DFT results

- Cs$_2$BaCd$_2$O$_4$ (C2/m): r2SCAN mean Bader effective charge Q$_B$ of Cs 0.80 e, mean Bader effective charge Q$_B$ of Ba 1.53 e, mean Bader effective charge Q$_B$ of Cd 1.05 e, mean Bader effective charge Q$_B$ of O -1.31 e